Calculated properties

| compound | space group | theory | result |
|---|---|---|---|
| CoPb4Pd5S2Se2 | P-1 | r2SCAN | largest site-resolved magnetic moment 1.68 μ_B; saturation magnetisation μ_0M_s 0.00 T; absolute DOS spin polarization at E_F 0.00 %; energy gain of the FM state over the most stable alternative spin configuration -8 meV per magnetic atom |
| YCrO3 | R3c | HSE06 | average altermagnetic spin splitting (HSE06) 0.027 eV |